[r²SCAN] In-Zn-O in the amorphous phase (In:Zn at. ratio 1:3), O atom (bonded to 2 In and 2 Zn; to 2 In and 1 Zn without the defect; 2.69 Å from the defect) at an O vacancy holding two H (charge +2; as one H on metal and a hydroxyl; the missing O was bonded to 3 In and 1 Zn; nearest metals Zn at 1.7 Å, In at 2.0 Å, In at 2.6 Å, In at 3.0 Å and In at 3.6 Å) (remark: not checked against measurements; a learned potential made the glass; without the cell's charged background, about 0.2 eV higher per unit of positive charge; with the core hole its sign may differ): ΔEB(O 1s, initial state) with respect to the pristine-film O average = -0.14 eV, initial-state O 1s core-level binding energy shift relative to the same atom in the defect-free structure = 0.31 eV
[PBE0-D3(BJ) on r2SCAN+rVV10 geometries] amorphous GeS2, reaction S-S + HCl → S-Cl + H-S of one molecule with one S-S bond, at one 2.06 Å bond picked as typical, with the attacked S bonded to 1 S and 1 Ge, and the leaving S to 1 S and 1 Ge at an angle of 100° to the bond (remark: the same calculation in r2SCAN+rVV10 missed its lab check on reaction energies; a learned potential made the glass; the molecule splits at another bond first): energy of reaction from the separated gas molecule and glass, negative when energetically favored = 0.66 eV
[r²SCAN] an extra S atom in amorphous WN, in one cell, at the most stable site, with nearby atoms W 2.33, W 2.39, W 2.46, W 2.68 Å away, without zero-point energy (remark: not checked against measurements; the glass itself settled at a site, which makes this unsure; a most stable site has a host atom moved to another place, and a lower one may have been missed; a learned potential made the glass): absorption energy per atom at the most stable site relative to triplet-state S₂ gas = -0.93 eV
[r2SCAN on r2SCAN+rVV10 geometries] Wulff-shaped particle of zinc blende (F-43m) ZnO, Δμ(H2O) = -1.5 eV vs. the isolated molecule at 0 K, from bulk and surface energy terms alone (remark: the same calculation in r2SCAN+rVV10 missed its lab check): equivalent sphere diameter below which it is more stable than the wurtzite (P63mc) phase (at that phase's density) = 2.2 nm
[DD-RSH-CAM] Al2SbAs (P-4m2), Si on Sb's site, an ordered alloy: Si–Al nearest-neighbour bond length for charge 0 = 2.44 Å, displacement of Si from the lattice site in charge state 0 = 0.07 Å
[r2SCAN+rVV10] amorphous phase of As₂Se₃, one CH4 molecule, at one cell's bottleneck, in a ring of 6 As and 5 Se atoms, centred 2.08 Å from the nearest atom of the undisturbed glass, closest contact H to As 2.60 Å, at the transition state (remark: a learned potential made the glass; one of the path's saddles is unconfirmed, so the barrier may be too low; a lower path may be missing): highest harmonic normal-mode frequency of the gas species with the glass network fixed = 3190 cm⁻¹, 2nd highest harmonic vibrational wavenumber of the guest in the rigid glass = 3160 cm⁻¹, harmonic wavenumber ν̃ of the 3rd highest guest mode in a rigid glass matrix = 3130 cm⁻¹, 4th highest harmonic vibrational wavenumber of the guest in the rigid glass = 3000 cm⁻¹, 5th highest harmonic vibrational wavenumber of the guest in the rigid glass = 1530 cm⁻¹, 6th highest harmonic vibrational wavenumber of the guest in the rigid glass = 1520 cm⁻¹
[RPBE ΔSCF on r2SCAN+rVV10 geometries] bare Pt(111), surface Pt atom (bonded to 9 Pt, and to Mo of the adsorbate; 0.1 Å above the adsorbate-free surface's top heavy atom) beside intact adsorbed MoO2Cl2, coverage 0.94 per nm² (remark: its lab check passed, but had no case like this; partly dissociated, with a bond stretched by over 18%): Pt 4f7/2 binding energy (referenced to the Fermi level, calibrated to one measured line) = 71.44 eV, Pt 4f7/2 BE shift from the substrate signal = 0.38 eV
[rev-vdW-DF2//r2SCAN+rVV10] otherwise clean GaSb(110), reaction CH3* → CH2* + H* (decomposition of an adsorbed fragment; the group's H moves to a surface Ga atom that is two bonds from its site, and its C atom bonds to a surface Sb atom that is bonded to its site) at two bonded surface atoms (Ga-CH3 and Sb-H), 1.58 nm² cell (remark: r2SCAN+rVV10 missed its lab check on barriers; a structure isn't fully relaxed): activation energy Ea = 3.01 eV, reverse activation energy = 1.74 eV
[HSE06] monoclinic zirconium oxide (#14), V_{O}-Cl_{O}, charge 0, spin 1/2, on the O site with 3 Zr at a mean 2.09 Å and the O site with 3 Zr at a mean 2.09 Å, about C1 symmetry, nucleus: Zr with 6 O at 2.03 to 2.32 Å, 4.01 Å from the atom with the most spin (remark: not checked against measurements; the sign means little, as η is near 1): ⁹¹Zr quadrupole coupling constant CQ = -39.1 MHz, quadrupolar asymmetry parameter ηQ = 0.99
[r²SCAN] trinickel silicide (Ni₃Si) (#221), iron diffusing by the vacancy mechanism, at a Ni lattice site with a paired Ni vacancy, rich limits bounded by the pure elements or by spontaneously forming vacancies, no competing compounds included (remark: this method missed its lab check; an upper bound; diffusion in real samples may be far faster): diffusion activation energy at the equilibrium vacancy concentration under Ni-rich conditions = 2.65 eV, diffusion activation energy at the equilibrium vacancy concentration under Si-rich conditions = 2.07 eV
[optB88-vdW//rev-vdW-DF2] OH adsorbed on Ir(111) with a precoverage of 2.9 CH₂CHCH₂ nm⁻², cell cross-section 1.03 nm^2 (remark: the same calculation in rev-vdW-DF2 missed its lab check on clean surfaces): formation energy ΔEf with respect to gaseous H₂O and H₂ = 0.08 eV, change in E_ads with respect to the pristine surface (positive = less strongly bound) = -0.10 eV
[HSE06 on r2SCAN+rVV10 geometries] an α-In2Se3-type monolayer of In2Se2Te (Se-In-Te-In-Se from the bottom), in a form with sixfold metals and the middle anion centred (AbCaB), on the polar form's lattice (remark: not checked against measurements; rough at this method's coarser settings): relative energy with respect to the polar structure = 114.01 meV per 5-atom cell
[rev-vdW-DF2] Hf(CH₂)(CH₃)* fragmentation step giving Hf(CH₃)* + CH₂* on a HfN(100) slab with an Hf/N mixed termination (remark: this method missed its lab check): forward barrier Ea,fwd, referenced to the adsorbed reactant = 1.59 eV
[transition-state theory on r2SCAN+rVV10] α-cristobalite SiO₂(101) with 4.9 single Si-OH groups per nm², reaction O-Co(iPr-amd)* + NH3 → O-Co(NH2)* + HiPr-amd (co-reactant's ligand exchange; following O-H* + Co(iPr-amd)2 → O-Co(iPr-amd)* + HiPr-amd; the grafted Co is bonded to one O and one OH of the surface; iPr-amd = N,N'-diisopropylacetamidinato), periodic surface cell, 1.63 nm² (remark: this method missed its lab check on barriers; a barrierless path may exist; the products lie above the transition state; the reference surface isn't in its lowest form; the reference surface relaxed to a lower form): log rate (base 10, s⁻¹ per free site) with the gas at 1 Torr as the initial state, at 300 °C = 4.9, log rate (base 10, s⁻¹ per free site) with the gas at 1 Torr as the initial state, at 400 °C = 4.5, common logarithm of the rate constant in s⁻¹ for the adsorbed reactant to cross the barrier at 100 °C = 4.9, common logarithm of the rate constant in s⁻¹ for the adsorbed reactant to cross the barrier at 200 °C = 6.5, common logarithm of the rate constant in s⁻¹ for the adsorbed reactant to cross the barrier at 300 °C = 7.6, common logarithm of the rate constant in s⁻¹ for the adsorbed reactant to cross the barrier at 400 °C = 8.3
[DD-PBE0 on HSE06 geometries] zinc-blende gallium(III) phosphide (#216), Sb_{Ga} center, charge -1, spin 1/2, about C3v symmetry, nucleus: P with 4 Ga at 2.36 to 2.37 Å, 3.85 Å from the atom with the most spin, mean of 3 alike: local spin population from Voronoi analysis = 0.013 electrons
[r2SCAN+rVV10] free-standing (111) slab of polar orthorhombic (Pca21) ZrO₂ with 6 cation layers, polar axis c, with 1 × (OH⁻ added on the positive face and H⁺ added on the negative face), doped with 1 Ti for Zr per 46 Å² cell, dopants in the middle layers (remark: not checked against measurements; sensitive to the arrangement of H; its sign can depend on which middle layer the dopants took): vacuum-level offset of the doped film minus that of the undoped film (positively polarized surface relative to negatively polarized surface) = 0.01 eV
[DD-PBE0 on HSE06 geometries] zinc-blende SiGe (F-43m), Ag on Si's site, an ordered alloy, charge -2, spin 1/2, about C1 symmetry, nucleus: Ge with 3 Si at 2.37 to 2.39 Å and 1 Ag at 2.49 Å, with the most spin: local spin population from Voronoi analysis = 0.221 electrons
[PBEsol ΔSCF on r2SCAN+rVV10 geometries] bare W(110), Zn atom (bonded to 2 C, and to 4 W of the surface) of intact adsorbed ZnEt2, coverage 0.88 per nm² (remark: not checked against measurements; at best metastable, as a reacted form is lower): work-function-corrected Zn 2p3/2 core-level shift relative to Zn bonded to 2 C in gaseous ZnEt2 (adsorbate-free surface Φ added) = -2.28 eV
[optB88-vdW//rev-vdW-DF2] CH₃C(CH₂)N on θ-CuAl₂(101), Al/Cu termination (remark: the same calculation in rev-vdW-DF2 missed its lab check): formation energy relative to CH₄(g), NH₃(g) and H₂(g) = 2.31 eV
[rev-vdW-DF2//r2SCAN+rVV10] hydrogen-passivated Si(100)-2×1 surface with one hydrogen atom on each dimer atom, etch step F2(g) → F (on the site's neighbour Si) + F (on the site's neighbour Si), with the surface's Si-Si and Si-Si parted (the first reaction of F2 near the C-Si back bond of (*Si)2(*SiH)CH; C in place of the reacting Si atom), supercell cross-section 1.18 nm² (remark: not checked against measurements): reaction energy from separated reactants to product = -5.36 eV
[harmonic transition-state theory on optB88-vdW//rev-vdW-DF2] CH₃OH* → CH₃* + OH* on the Mo(110) surface with 2.3 (Cp) nm⁻² preadsorbed, cell cross-section 1.75 nm^2 (remark: the same calculation in rev-vdW-DF2 missed its lab check on clean surfaces' barriers; any barrier to entering the layer is left out): log₁₀ of the reaction probability per gas-surface collision at 300 °C, without blocking by the layer = -3.2
[RPBE//rev-vdW-DF2] CCHC(CC)CC* fragmentation step giving CCHCCC* + C2* on a RuAl(110) slab with an Al/Ru mixed termination (remark: not checked against measurements): surface reaction energy ΔE, each adsorbate in its own cell = 0.27 eV
[ωB97M-V/C-PCM//B3LYP-D4] the aqueous cleavage of the Ti-O bond of Ti(OH)2F-OTi(OH)3 (a cluster model of TiO2) by H2O2 (keeping its O-O bond), 3 further explicit waters, etchant at 1 mol/L, a path on which the metal first binds the new group (remark: this method missed its lab check; includes the metal's uptake of water; the metal may hold too few waters; forms with a further bridge, which can be much lower, were left out): free energy of the Ti–O bond-breaking transition state TS4 relative to the isolated reactants at 25 °C = -14.8 kJ mol⁻¹, Gibbs free energy change from the separated reactants to the product complex at 25 °C = -27.8 kJ mol⁻¹
[PBEsol] hydroxylated monoclinic HfO₂(001) (bridging OH density 7.6 nm⁻²), band of the O-H stretch of hydrogen-bonded OH bonded to two Hf (the lower in wavenumber of 2 such; one mode per cell) at the reacting site before the step O-H* + O-HfCl3* → (O)2HfCl2* + HCl (earlier: HfCl4 binds at O-H and loses Cl as HCl; one surface proton had also moved), supercell cross-section 1.1 nm² (remark: not checked against measurements): IIR per cell (E ⊥ surface) = 0.8 km/mol
[HSE06] ordered AlSb₀.₁₂₅As₀.₈₇₅ (#216), Co_{Al} center, ordered alloy, 16e site, 3 As + 1 Sb neighbours at a mean 2.49 Å (remark: a further charge may be stable; this method missed its lab check): upper limit of the stable charge-state range = 0.00 e, lowest stable net charge = -1 e
[harmonic transition-state theory on rev-vdW-DF2] CH₃CH(CH₃)NCCH₃* → CH₃C(CH₃)NCCH₃* + H* on the Al-terminated NiAl(100) surface (remark: this method missed its lab check on barriers): log₁₀ of the forward rate constant kf (s⁻¹) at 200 °C = 4.5, log₁₀ of the forward rate constant kf (s⁻¹) at 300 °C = 5.9, log₁₀ of the forward rate constant kf (s⁻¹) at 400 °C = 6.9, 300 °C reverse rate constant per site at unit coverages, log10(k/s⁻¹) = 7.7
[LAK on r2SCAN geometries] amorphous 1:3:6 indium-gallium-zinc oxide, O atom (bonded to 2 In and 2 Zn; 3.85 Å from the defect) at interstitial H (charge -1; as H on metal; nearest metals Zn at 1.6 Å, Zn at 1.9 Å, Zn at 2.7 Å, Ga at 2.9 Å and Zn at 3.3 Å) (remark: such values missed their lab check; a learned potential made the glass; usually not the lowest form at this charge; includes a lasting rearrangement of the glass; the sign means little, as η is near 1): C_Q (e²qQ/h) of ¹⁷O = 1.69 MHz
[HSE06 on r2SCAN geometries] Ga-Zn-O in the amorphous phase (Ga:Zn at. ratio 2:1), Ga atom (bonded to 4 O at 1.81 to 1.94 Å), defect-free quenched configuration #6 (remark: such values missed their lab check; a learned potential made the glass): ⁷¹Ga quadrupolar coupling constant C_Q = 22.4 MHz
[PBEsol on HSE06 geometries] h-BN (P63/mmc), Mg on B's site next to O on N's site, at the measured lattice, charge -1, spin 1/2, about Cs symmetry, nucleus: N with 3 B at 1.44 to 1.51 Å and 1 Mg at 2.29 Å, 1.51 Å from the atom with the most spin (remark: the sign means little, as η is near 1): ¹⁴N nuclear quadrupole coupling constant = -0.56 MHz
[optB88-vdW//rev-vdW-DF2] the reaction SiH4* + Cl* → SiH3* + HCl* on Si-terminated Mo5Si3(110) (remark: not checked against measurements): surface reaction energy ΔE, each adsorbate in its own cell = 1.15 eV
[harmonic transition-state theory on r2SCAN+rVV10//rev-vdW-DF2] reaction Ti(CH3)(NH2)Cp2* → Ti(CH3)Cp2* + NH2* on N/Ti-terminated TiN(100) (remark: the same calculation in rev-vdW-DF2 missed its lab check on barriers; the barrier may be too low, as DFT didn't follow the whole path): log₁₀ of the forward rate constant kf (s⁻¹) at 200 °C = 3.6, log₁₀ of the forward rate constant kf (s⁻¹) at 300 °C = 5.4, log₁₀ of the forward rate constant kf (s⁻¹) at 400 °C = 6.7, 300 °C reverse rate constant per site at unit coverages, log10(k/s⁻¹) = 3.1
[harmonic transition-state theory on rev-vdW-DF2] dissociation of SiHBr₃* into SiHBr₂* and Br* on the Si-terminated HfSi(210) surface (lattice parameters b < c < a) (remark: this method missed its lab check on barriers; the barrier may be too low, as DFT didn't follow the whole path; it probably has a faster way to split): log₁₀ of the forward rate constant kf (s⁻¹) at 200 °C = 11.5, log₁₀ of the forward rate constant kf (s⁻¹) at 300 °C = 11.7, log₁₀ of the forward rate constant kf (s⁻¹) at 400 °C = 11.8, 300 °C reverse rate constant per site at unit coverages, log10(k/s⁻¹) = 3.0, reactive sticking coefficient at 300 °C (log10) = 0.0